Simulation summary

nitrogen dangling bond (two silicon neighbors) with added hydrogen close to the interface between Si₃N₄ and (001) silicon, within non-crystalline Si₃N₄, 4.4 Å from interface no. 1; HISS (remark: one site in one model; a lower structure may be missing; not checked against measurements); passivation reaction energy (negative if exothermic) exchanging atoms with H2 molecules (Fermi level at mid-gap of Si): -1.86 eV
second transition state in the aqueous cleavage of the Si-O bond of Si(OH)2-O in the ring Si(OH)2O(Si(OH)2O) (a cluster model of strained SiO2) by water (helped by H3PO4), 3 further explicit waters, etchant at 1 mol/L, associative path; at this point: H transfer; ωB97M-V/SMD//B3LYP-D4; Si-O Wiberg bond order (bond to the leaving group): 0.60; intrinsic atomic orbital charge on the central Si: 1.88 e; intrinsic atomic orbital charge on the leaving O: -1.02 e
zircon (ZrSiO₄), magnesium interstitial, in the lowest-energy configuration along its migration path; r²SCAN (remark: not checked against measurements); lowest principal value of the elastic dipole (positive if it expands the crystal) (charge +2, Fermi level at the valence band top): 5.5 eV; middle principal value of the elastic dipole (positive if it expands the crystal) (charge +2, Fermi level at the valence band top): 9.9 eV; highest principal value of the elastic dipole (positive if it expands the crystal) (charge +2, Fermi level at the valence band top): 17.8 eV
substitutional Ge atom in the topmost atomic layer of the stepped Ir(211) surface; rev-vdW-DF2 (remark: this method missed its lab check on pure metals); substitution energy (Ge taken from solid Ge, Ir returned to solid Ir): -1.91 eV; segregation energy (from the like site 4.6 Å deep, negative if this site is favored): -2.53 eV
gaseous TaFCl4⁺, doublet, cation of: tetrachlorofluorotantalum; ωB97X-D3(BJ); largest Cl-Ta-F angle: 150 degrees
CdS (space group P6₃mc, hexagonal), (0001) ESF; HSE06 on r2SCAN geometries (remark: not checked against measurements); fault energy: 18.0 mJ/m²
gaseous CoH(CO)2; ωB97X-D3(BJ); dipole moment: 2.51 D
bare TiSi₂ (001) substrate (C54 phase), surface Si atom (bonded to Si and 4 Ti, and to Hf of the adsorbate; level with the adsorbate-free surface's top heavy atom; one of 2 alike) beside intact adsorbed HfI4, surface concentration Γ = 0.64 nm⁻²; r2SCAN ΔSCF on r2SCAN+rVV10 geometries (remark: its lab check passed, but had no case like this; the thin slab distorts; the surface is metastable, as it has a lower form); core-level Si 2p3/2 binding energy (from the Fermi level, calibrated to one measured line): 98.93 eV; core-level Si 2p3/2 binding-energy shift (relative to the substrate's own line): -0.04 eV; initial-state part of the Si 2p3/2 shift (relative to the substrate's own line): -0.03 eV; final-state (screening) part of the Si 2p3/2 shift (relative to the substrate's own line): -0.01 eV
adsorbed chlorine atom on HfSi(210) with Si termination (unit cell with b < c < a); rev-vdW-DF2; shortest bond from adsorbate Cl to surface Hf: 2.37 Å
polar dissociation of an isolated C₂H₅F molecule to C₂H₅⁺ and F⁻ by electron impact, parent molecule: fluoroethane; r2SCAN-D4//ωB97X-D3(BJ) (remark: not checked against measurements); thermochemical threshold energy at 0 K: 9.63 eV
the aqueous cleavage of the Si-O bond of Si(OH)3-OSiH3 (a cluster model of SiO2) by water (helped by H2SO4), 3 further explicit waters, etchant at 1 mol/L, its parts already together, associative path; LC-ωPBE-D3(BJ)/SMD//B3LYP-D4 (remark: this method missed its lab check); Gibbs energy barrier at 25 °C (largest rise from the reactants or any minimum reached first): 74.8 kJ/mol; log10 of the Eyring rate per bond in s⁻¹ (25 °C, 1 mol/L of preassociated etchant): -0.3
amorphous WO3 with 4.1 OH per nm² (a model of tungsten's native oxide), carrying the product of O-H* + MoO2Cl2 → O-MoO2Cl* + HCl, reaction MoO2Cl* + H2 → MoHO2* + HCl, A = 1.46 nm², P = 10 Pa; transition-state theory on rev-vdW-DF2//r2SCAN+rVV10 (remark: not checked against measurements; a lower path may exist; one patch of a glass that a learned potential made; the precursor's own reaction is doubtful); Arrhenius activation energy of the reaction from the adsorbed state (250 °C): 1.28 eV; log10 of the rate constant of the reaction from the adsorbed state in s⁻¹ (250 °C): -3.0; log10 of the reverse rate constant in s⁻¹ (250 °C): 9.5; log10 of the reaction probability per collision (250 °C): -15.3
SiH3(NMe2) adsorbed on Ru(0001), with a quarter layer of O in hcp hollows (2×2), non-dissociative adsorption, θ = 0.99 nm⁻²; rev-vdW-DF2 (remark: not checked against measurements; at best metastable, as a reacted form is lower in r2SCAN+rVV10); adsorption energy (negative if bound): -1.09 eV
unmodified copper (111), ordered monolayer of the phosphonic acid C2H7O3P (R-PO(OH)2 → RPO3H* + ½ H2, R = ethyl), areal density 3.64 nm⁻², 1-molecule supercell; BEEF-vdW on rev-vdW-DF2 geometries (remark: this kind of calculation missed its lab check; such changes were mostly too negative); change in work function on coating: -0.88 eV
ordered Hf₀.₅Zr₀.₅O₂ (space group P1̄, triclinic), arsenic substitutional on zirconium, alloy with ordered site occupancies; r2SCAN with HSE06 band edges (remark: this method missed its lab check); highest stable charge: 1 e; lowest stable charge: -1 e
alpha-As₂Se₃, carbon substitutional on arsenic, occupying 4e with 3 Se neighbours at an average 2.42 Å; r2SCAN+rVV10 with HSE06 band edges (remark: this method missed its lab check); transition level above valence band (+1/0): 0.56 eV; transition level below conduction band (+1/0): 1.43 eV; transition level above valence band (0/-1): 1.41 eV; transition level below conduction band (0/-1): 0.59 eV
grain boundary diffusion of Cr along the Σ5 (310)[001] symmetric tilt grain boundary in fcc Au; GGA-PBEsol (remark: the same calculation in r2SCAN missed its lab check; may depend on the cell's width); migration barrier of the pair of substitutional Cr and a vacancy on Au sites (along [001]): 0.86 eV
a-In–Ga–Zn–O with cation ratio In:Ga:Zn = 1:1:4, O atom (bonded to 1 Ga and 3 Zn; 3.63 Å from the defect) at interstitial H (charge +1; as a hydroxyl; nearest metals Zn at 2.5 Å, Zn at 2.5 Å, Zn at 2.6 Å, Zn at 2.7 Å and Ga at 3.2 Å); HSE06 on r2SCAN geometries (remark: such values missed their lab check; a learned potential made the glass); quadrupole coupling C_Q of ¹⁷O: 2.03 MHz
gaseous AsH(NHMe)2, name: bis(methylamino)arsine; binary-encounter-Bethe (BEB) theory on Hartree-Fock orbitals with an ωB97M-V threshold (remark: not checked against measurements); total electron-impact ionization cross section at 70 eV: 14.4 Å²; total electron-impact ionization cross section at 100 eV: 13.9 Å²; total electron-impact ionization cross section at 200 eV: 11.0 Å²; total electron-impact ionization cross section at 500 eV: 6.38 Å²; total electron-impact ionization cross section at 1000 eV: 3.85 Å²
H₂O + SiH₂(OH)(OSiH₃) → SiH₂(OH)₂ + SiH₃(OH) (in water), solutes in molecular (undissociated) form, 1 M in pure water, implicit solvation only; LC-ωPBE-D3(BJ)/SMD//B3LYP-D4 (remark: checked against only a few measurements); Gibbs energy of reaction at 25 °C: 6.6 kJ/mol
4H-SiC (space group P63mc), Zn on C's site, 4H polytype, hexagonal (h) C site, charge -1, 1 unpaired electron; HSE (remark: rough, as its electronic state depends on the k-points); distance from Zn to Si (the 2 nearest Si): 2.11 Å; stretching force constant between Zn and Si (the 2 nearest Si): 15.4 eV/Å²; distance from Zn to Si (the 3rd nearest Si): 2.11 Å; stretching force constant between Zn and Si (the 3rd nearest Si): 14.0 eV/Å²; distance from Zn to Si (the 4th nearest Si): 2.14 Å; stretching force constant between Zn and Si (the 4th nearest Si): 12.4 eV/Å²
third transition state in the aqueous cleavage of the Si-Si bond of Si(SiH3)F2-SiH3 (a cluster model of silicon) by HF2⁻, 3 further explicit waters, etchant at 1 mol/L, associative path; at this point: Si-Si breaks; ωB97M-V/SMD//B3LYP-D4; Si-Si Wiberg bond order (bond to the leaving group): 0.12; intrinsic atomic orbital charge on the central Si: 1.63 e; intrinsic atomic orbital charge on the leaving Si: -0.24 e
a-In–Ga–Zn–O with cation ratio In:Ga:Zn = 2:2:1, Ga atom (bonded to 5 O at 1.89 to 2.00 Å), melt-quench model no. 2, without defects; HSE06 on r2SCAN geometries (remark: such values missed their lab check; a learned potential made the glass); quadrupole coupling C_Q of ⁷¹Ga: 8.4 MHz
a-In–Ga–Zn–O with cation ratio In:Ga:Zn = 4:2:3, O atom (neighbours Ga at 1.93 Å (which has 3 O), In at 2.07 Å (4 O), In at 2.09 Å (5 O), Zn at 2.21 Å (5 O); 2.95 Å from the defect) at an O vacancy holding one H (charge +1; as H on metal; the missing O was bonded to 1 In, 1 Ga and 1 Zn; nearest metals Ga at 1.9 Å, Zn at 2.3 Å, In at 2.6 Å, Zn at 3.0 Å and In at 3.5 Å); LAK on r2SCAN geometries (remark: such values missed their lab check; a learned potential made the glass); quadrupole coupling C_Q of ¹⁷O: 3.27 MHz; field-gradient asymmetry η: 0.34